Calculated properties

- gas-phase reaction Ru(cyclo[CHCHCHCHN])(EtCp) + Si(OH)3(Si(OH)3) → Ru(Si(OH)3)(EtCp) + Si(OH)3(cyclo[NCHCHCHCH]), second reactant: a molecular model of an oxygen vacancy, which is an Si-Si bond; surface modeled: silica: ωB97X-D3(BJ) (remark: the new group bends back onto the metal, which a surface may not allow) new Ru–Si bond length in the first product 2.30 angstrom, Ru–Si Mayer bond order in the first product (new bond) 0.97, Hirshfeld charge of Ru in the first product 0.23 e